- H-terminated Si(001)-(2×1) except at the reaction site, reaction C2H2(g) → C2H2* (addition to dangling bonds; one C atom bonds to each site) at the two atoms of one dimer (bare Ge and bare Ge), 2.36 nm² slab cell: transition-state theory on HSE06-D3(BJ)//r2SCAN+rVV10 (remark: r2SCAN+rVV10 missed its lab check on barriers) log10 k_ads→TS (k in s⁻¹) at 800 °C 10.7, log10 k_ads→TS (k in s⁻¹) at 1000 °C 10.9
- α-cristobalite SiO2(101) with 4.9 single silanols per nm², reaction O-Sn(NMe2)3* + OH → O-Sn(NMe2)2(OH)* + NMe2 (ligand's substitution by a radical; following O-H* + Sn(NMe2)4 → O-Sn(NMe2)3* + HNMe2; the grafted Sn is bonded to one O of the surface), 1.63 nm² cell: transition-state theory on HSE06-D3(BJ)//r2SCAN+rVV10 (remark: not checked against measurements; an electron probably moves on adsorption; the products lie above the transition state; the saddle may be that of another motion; the surface has already gained unpaired spins) log10 k_ads→TS (k in s⁻¹) at 100 °C 9.1, log10 k_ads→TS (k in s⁻¹) at 200 °C 9.8, log10 k_ads→TS (k in s⁻¹) at 300 °C 10.3, log10 k_ads→TS (k in s⁻¹) at 400 °C 10.6
- bare Si(001)-2×1 surface, reaction PH3(g) → PH2* + H* (dissociative adsorption) at facing atoms of two dimer rows (bare Si and bare Si), 2.36 nm² slab cell: transition-state theory on HSE06-D3(BJ)//r2SCAN+rVV10 (remark: r2SCAN+rVV10 missed its lab check on barriers; a state with two lone dangling bonds may have a lower, spin-polarized form) log10 k_ads→TS (k in s⁻¹) at 400 °C 9.6, log10 k_ads→TS (k in s⁻¹) at 600 °C 10.3, log10 k_ads→TS (k in s⁻¹) at 800 °C 10.7, log10 k_ads→TS (k in s⁻¹) at 1000 °C 11.0